First-principles data

Compound; Symmetry; Method; Mean intraband plasma frequency [eV]
Co3Be2Al; P-3m1; r2SCAN, from the Fermi surface; 5.53
FeAl6; Cmcm; r2SCAN, from the Fermi surface; 3.23
MnIr3; P6_3/mmc; r2SCAN, from the Fermi surface; 3.11
Nb2FeAl3; R-3m; r2SCAN, from the Fermi surface; 3.49